First-principles data

- HfNi₄P₂(001) slab [P4₂/mnm], 7.1 Å film: r²SCAN surface energy 2.10 J/m²
- FeIr₅(010) slab [Cm], 5.4 Å film: DFT-LDA (remark: doubtful: it includes the strain energy of another functional's geometry) surface energy 4.00 J/m²
- Ti3In [Fm-3m], (110) surface, 9.3 Å film: AM05 (remark: doubtful: it includes the strain energy of another functional's geometry) surface energy 1.60 J/m²
- MoSi2-type Au₂Al(101) slab, 6.2 Å film: EAM (force field) surface energy 1.08 J/m²